First-principles data

[DFT-PBEsol] Mo6AlPt (Pm-3), 1 + 1 superlattice: density of states N(E) averaged over approximately E_F ± 0.4 eV = 0.719 states/eV per atom
[DFT-PBEsol] NbRuCoPt (Pmmm): density of states N(E) averaged over approximately E_F ± 0.4 eV = 0.790 states/eV per atom
[DFT-r2SCAN] intermetallic CdCoNiIn (F-43m) (remark: not the ground state): density of states N(E) averaged over approximately E_F ± 0.4 eV = 0.482 states/eV per atom, near-E_F spin polarization = -22.48 %, maximum local spin moment = 1.608 Bohr magnetons
[DFT-r2SCAN] TlSb2 (P6/mmm): density of states N(E) averaged over approximately E_F ± 0.4 eV = 0.481 states/eV per atom
[MGGAC] ordered Ta0.5Nb0.5S2 (P3m1), superlattice with a 4 + 4 repeat: density of states N(E) averaged over approximately E_F ± 0.4 eV = 0.548 states/eV per atom
[DFT (LDA)] AsSbSe2U2 (P-4m2), superlattice with a 1 + 1 repeat: density of states N(E) averaged over approximately E_F ± 0.4 eV = 1.953 states/eV per atom, near-E_F spin polarization = 78.59 %, maximum local spin moment = 2.078 Bohr magnetons
[DFT-r2SCAN] CGaLaScY (Pmmm), superlattice with a 3 + 3 repeat: density of states N(E) averaged over approximately E_F ± 0.4 eV = 0.451 states/eV per atom
[DFT-PBEsol] orthorhombic CuO2Sr: density of states N(E) averaged over approximately E_F ± 0.4 eV = 0.178 states/eV per atom